| Compound | System | Theory | Remark | Adsorption Gibbs free energy ΔG_ads(T, p) at T = 200 °C and p = 10 Pa, harmonic approximation [eV] | Adsorption Gibbs free energy ΔG_ads(T, p) at T = 300 °C and p = 10 Pa, harmonic approximation [eV] | Adsorption Gibbs free energy ΔG_ads(T, p) at T = 400 °C and p = 10 Pa, harmonic approximation [eV] |
|---|---|---|---|---|---|---|
| BH2F(ads) on Rh(211) | - | optB88-vdW//rev-vdW-DF2 | the same calculation in rev-vdW-DF2 missed its lab check on binding energies; some starts fell apart, so it may be short-lived | -0.81 | -0.57 | -0.33 |
| SiCl3CH3 adsorbed on the Si-terminated (112) surface of tetragonal MoSi2 | - | rev-vdW-DF2 | this method missed its lab check on binding energies | 0.77 | 1.00 | 1.24 |
| SiCl3CH3(ads) on Mo(110) | - | r2SCAN+rVV10//rev-vdW-DF2 | the same calculation in rev-vdW-DF2 missed its lab check on binding energies | 0.41 | 0.65 | 0.89 |
| adsorbed SiF4 on Co/Si-terminated CoSi2(110) | - | optB88-vdW//rev-vdW-DF2 | the same calculation in rev-vdW-DF2 missed its lab check on binding energies | 0.78 | 0.99 | 1.19 |
| CH3C(CH2)NH2(ads) on Co(0001) | - | rev-vdW-DF2 | this method missed its lab check on binding energies | -0.14 | 0.15 | 0.44 |
| SiBrCl3 adsorbed on the Si-terminated (112) surface of tetragonal WSi2 | - | r2SCAN+rVV10//rev-vdW-DF2 | the same calculation in rev-vdW-DF2 missed its lab check on binding energies | 0.80 | 1.04 | 1.29 |
| adsorbed C2H6 on Co/Si-terminated CoSi(100) | - | optB88-vdW//rev-vdW-DF2 | the same calculation in rev-vdW-DF2 missed its lab check on binding energies | 0.62 | 0.82 | 1.02 |
| cyclo[CH2CH2CH2CH2CH2CH2CHCH] adsorbed on Ru(0001) | - | rev-vdW-DF2 | this method missed its lab check on binding energies | -0.57 | -0.28 | 0.01 |
| AlH(N(CH3)2)2 adsorbed on Al/Rh-terminated RhAl(110) | - | r2SCAN+rVV10//rev-vdW-DF2 | the same calculation in rev-vdW-DF2 missed its lab check on binding energies | -2.15 | -1.84 | -1.54 |
| CH3CHCHC(CH3)O/RuAl(100) (Al-terminated) | - | rev-vdW-DF2 | this method missed its lab check on binding energies | -1.25 | -0.95 | -0.65 |
| TaCl5/TaSi2(10-12) (Si-terminated) | - | optB88-vdW//rev-vdW-DF2 | the same calculation in rev-vdW-DF2 missed its lab check on binding energies | -0.19 | 0.10 | 0.39 |
| CH3CHO(ads) on Ir(111) | - | r2SCAN+rVV10//rev-vdW-DF2 | the same calculation in rev-vdW-DF2 missed its lab check on binding energies | 0.21 | 0.49 | 0.76 |
| adsorbed cyclo-CH2CH2CH2CHCH on the (110) surface of tungsten | - | r2SCAN+rVV10//rev-vdW-DF2 | the same calculation in rev-vdW-DF2 missed its lab check on binding energies | -1.02 | -0.73 | -0.45 |
| CH3NH2 adsorbed on Al-terminated Al3Ti(110) | - | optB88-vdW//rev-vdW-DF2 | the same calculation in rev-vdW-DF2 missed its lab check on binding energies | 0.18 | 0.42 | 0.66 |
| MoI3 adsorbed on Mo/N-terminated β-Mo2N(001) | - | rev-vdW-DF2 | this method missed its lab check on binding energies; some starts fell apart, so it may be short-lived | -4.26 | -3.97 | -3.69 |
| C2H2/NbSi2(10-12) (Si-terminated) | - | RPBE//rev-vdW-DF2 | the same calculation in rev-vdW-DF2 missed its lab check on binding energies | -0.79 | -0.53 | -0.27 |
| Al(CH3CH(CH2)CH3)Cl2 adspecies on the (110) surface of Al/Co-terminated CoAl | - | optB88-vdW//rev-vdW-DF2 | the same calculation in rev-vdW-DF2 missed its lab check on binding energies; some starts fell apart, so it may be short-lived | -0.71 | -0.42 | -0.15 |
| Cu(hfac)(cod) adsorbed on Cu(111) | cod: 1,5-cyclooctadiene, hfac: hexafluoroacetylacetonate | r2SCAN+rVV10//rev-vdW-DF2 | the same calculation in rev-vdW-DF2 missed its lab check on binding energies; some starts fell apart, so it may be short-lived | -0.04 | 0.24 | 0.52 |
| SiH3Cl(ads) on TiSi(210) (Si-term., b < c < a) | - | optB88-vdW//rev-vdW-DF2 | the same calculation in rev-vdW-DF2 missed its lab check on binding energies | -0.08 | 0.18 | 0.44 |
| adsorbed O2 on Ni/Si-terminated NiSi(111) | - | optB88-vdW//rev-vdW-DF2 | the same calculation in rev-vdW-DF2 missed its lab check on binding energies | -2.05 | -1.80 | -1.56 |
| CH2CHCHCCCH2 adsorbed on Al/Ir-terminated IrAl(110) | - | optB88-vdW//rev-vdW-DF2 | the same calculation in rev-vdW-DF2 missed its lab check on binding energies | -1.47 | -1.14 | -0.81 |
| TiCpCl3 adsorbed on Si-terminated C49-TiSi2(021) (axes a < c < b) | - | optB88-vdW//rev-vdW-DF2 | the same calculation in rev-vdW-DF2 missed its lab check on binding energies | 0.78 | 1.05 | 1.31 |
| SiHBr3/Mo3Si(110) (Si-terminated) | - | rev-vdW-DF2 | this method missed its lab check on binding energies; some starts fell apart, so it may be short-lived | 0.68 | 0.93 | 1.18 |
| adsorbed C2H2 on Al/Sc-terminated Al3Sc(111) | - | r2SCAN+rVV10//rev-vdW-DF2 | the same calculation in rev-vdW-DF2 missed its lab check on binding energies | -1.29 | -1.03 | -0.78 |
| SiH2Cl2 on the Si-terminated IrSi(011) surface (axes b < a < c) | - | r2SCAN+rVV10//rev-vdW-DF2 | the same calculation in rev-vdW-DF2 missed its lab check on binding energies; some starts fell apart, so it may be short-lived | 0.66 | 0.89 | 1.12 |
| AlH3/Al3Ta(110) (Al-terminated) | - | optB88-vdW//rev-vdW-DF2 | the same calculation in rev-vdW-DF2 missed its lab check on binding energies | -0.82 | -0.57 | -0.33 |
| AlBr2Cl on Al-terminated γ-TiAl(110) | - | r2SCAN+rVV10//rev-vdW-DF2 | the same calculation in rev-vdW-DF2 missed its lab check on binding energies; the slab's lower magnetic state isn't used | -0.88 | -0.61 | -0.35 |
| Al(N(CH3)2)2Cl on Al/Ni-terminated NiAl(110) | - | optB88-vdW//rev-vdW-DF2 | the same calculation in rev-vdW-DF2 missed its lab check on binding energies | -1.20 | -0.88 | -0.57 |
| CpH adsorbed on Al-terminated θ-CuAl2(001) | - | r2SCAN+rVV10//rev-vdW-DF2 | the same calculation in rev-vdW-DF2 missed its lab check on binding energies | -0.36 | -0.09 | 0.19 |
| Si3H8 on the Si-terminated PtSi(011) surface (axes b < a < c) | - | r2SCAN+rVV10//rev-vdW-DF2 | the same calculation in rev-vdW-DF2 missed its lab check on binding energies | 0.71 | 0.95 | 1.19 |
| CH2NH adsorbed on δ-Ni2Si(100) (b < a < c setting) with Ni termination | - | optB88-vdW//rev-vdW-DF2 | the same calculation in rev-vdW-DF2 missed its lab check on binding energies | -0.14 | 0.13 | 0.39 |